Calculated properties

With r2SCAN ΔSCF on r2SCAN+rVV10 geometries, we obtain for a surface Rh atom (bonded to 9 Rh, and to Mo of the adsorbate; 0.1 Å below the adsorbate-free surface's top heavy atom) beside intact adsorbed MoCl5 on bare (111)-oriented rhodium surface (θ = 1.01 nm⁻²) (remark: its lab check passed, but had no case like this; includes a rearrangement of the slab) a Rh 3d5/2 core-level binding energy (CLBE, Fermi-level reference, aligned to one measured peak) of 307.08 eV, a XPS chemical shift of Rh 3d5/2 from the substrate component of -0.14 eV, an initial-state component of the Rh 3d5/2 binding energy shift with respect to the substrate line of -0.32 eV and a screening component of the substrate-referenced rhodium 3d5/2 binding-energy shift of 0.18 eV.